Zr₅In₄Al [No. 123] | r2SCAN+rVV10 | equilibrium crystal shape (ECS) elongation 1.19 | flatness of the equilibrium crystal shape 1 | weighted surface energy γ̄ (Wulff shape) 1.62 J m⁻² | E_form (5 nm NP) -0.180 eV atom⁻¹ | sphericity of the equilibrium crystal shape 0.92
Y15Ag16BiSe32 [P1] | DFT-HSE06 | crystal density 5.98 g/cm³ | decomposition energy (negative if stable) 8 meV atom⁻¹
Zn2Ta2O7 [C2], no spin | r2SCANh | calculated bandgap energy 4.81 eV
In₂Te [No. 164] | DFT-r2SCAN | formation energy E_f of the most favorable swap defect between two different elements 0.74 eV
La₃NdHf₄O₁₄ [No. 166] | DFT-r2SCAN | r2SCAN electronic dielectric constant 4.30
Cd2SeS [I-42d] | DFT-r2SCAN | V/N 27.0 Å³/atom
Sc₃AsTe₃ [No. 11] | r2SCAN+rVV10 | calculated bandgap energy 0.00 eV
SrAgAs [No. 194] | DFT-r2SCAN | crystal density 6.02 g/cm³ | decomposition energy (negative if stable) -64 meV atom⁻¹ | energy of cohesion 3.43 eV atom⁻¹
Ta₂PdS₆ (20-1) [No. 12] | optB86b-vdW | E_surf 0.21 J m⁻²
Co₅O₈ [No. 12], V_O (q = 0) defect | DFT-r2SCAN | net magnetic moment of the vacancy supercell relative to the pristine supercell 0.93 Bohr magnetons
ScHf₃N₄ [No. 221], temperature: 1600 | PET-MAD, by classical dynamics at 300 K | linear CTE at 300 K (MD, universal potential) 8.5 ppm/K
Mg₁₄ZnAl [No. 187] | DFT-r2SCAN | equilibrium crystal shape (ECS) elongation 1 | flatness of the equilibrium crystal shape 1.09 | weighted surface energy γ̄ (Wulff shape) 0.68 J m⁻² | E_form (5 nm NP) 0.128 eV atom⁻¹ | sphericity of the equilibrium crystal shape 0.93 | area fraction of {0001} facets in the Wulff shape 22.5 %
ThRuSiN [No. 129] | DFT-r2SCAN | total magnetic moment per atom 0.00 Bohr magnetons per atom
BaBeSiO₄ (010) [No. 8] | HSE06, as a correction to r2SCAN | HSE06 electron affinity 2.08 eV | HSE06 ionisation potential (IP) 8.40 eV
CaSm₁₆Zn₇Sb₃₂ [No. 121], without spin polarization | r2SCAN+rVV10 | ΔH_f -0.85 eV atom⁻¹
PrRh₂Pb [No. 51] | DFT-r2SCAN | ΔH_f -0.57 eV atom⁻¹
Fe₁₁O₁₂ [No. 2] | r2SCAN+U | total magnetic moment per atom 0.00 Bohr magnetons per atom
Heusler Co₂MnSi (210) | DFT-r2SCAN | E_surf 2.65 J m⁻²
hexagonal Sc₃In | DFT-r2SCAN | ΔH_f -0.38 eV atom⁻¹
Gd₃Pd₆Ga₂ [No. 229] | DFT-r2SCAN | shear modulus 44 GPa | modulus of elasticity 116 GPa
Sc4CoRu3 [I4/mmm], (114) surface | DFT-r2SCAN | E_surf 1.95 J m⁻²
CuMg₂InSe₄ [No. 8] | derived from HSE06, and from the study of doping limits (r2SCAN, against HSE06's band edges) | Fermi energy range ΔE_F between the two doping limits 0.86 eV
La5Pb3 [P63/mcm] | DFT-r2SCAN | shear modulus 25 GPa | modulus of elasticity 63 GPa
Zr₄CN₃ (01-18) [No. 166] | BEEF-vdW, on RPBE's structures | adsorption energy ΔE_ads of CO calculated with the BEEF-vdW functional -0.63 eV
SnNbO₄ (22-1) [No. 15] | DFT-r2SCAN (remark: perhaps lowered by a distortion) | E_surf 0.68 J m⁻²
Ce₃Os₂Ge₇ [No. 65] | DFT-r2SCAN | total magnetic moment per atom 0.03 Bohr magnetons per atom
ThMgPb (112) [No. 139] | DFT-r2SCAN | r²SCAN adsorption energy E_ads of molecularly adsorbed NH₃ -1.03 eV
UMnZn2 [P21/m] | DFT-r2SCAN | shear modulus 51 GPa | modulus of elasticity 131 GPa
Cu3PSe4 [Pmn21] | DFT-r2SCAN | crystal density 5.47 g/cm³ | decomposition energy (negative if stable) -18 meV atom⁻¹ | energy of cohesion 3.35 eV atom⁻¹
La₃Ni₄Si₄ [No. 71] | DFT-r2SCAN | C adsorption energy (r2SCAN) 1.641 eV | adsorption energy of CH₃ calculated with the r²SCAN functional -0.05 eV | r²SCAN adsorption energy difference ΔE_C − ΔE_CH₃ 1.69 eV
Si, bands: hse06, direction: fastest, kelvin: 300, field: 100, length: 50 | ensemble Monte Carlo (on r2SCAN's valleys corrected by HSE06) | electron v_d,max 1.07 10⁷ cm/s | field E at which electron v_d reaches 90% of v_max 23 kV/cm | percentage fall in electron velocity from its maximum on doubling the field 5 % | drift velocity of electrons in an electric field of 100 kV/cm 1.04 10⁷ cm/s | electron ⟨E⟩ at 100 kV/cm 0.440 eV | transient electron drift velocity averaged over the initial 50 nm at 100 kV/cm 1.74 10⁷ cm/s
Ca2ZrO4 [Pbam] | PBE0 | ΔH_f -3.33 eV atom⁻¹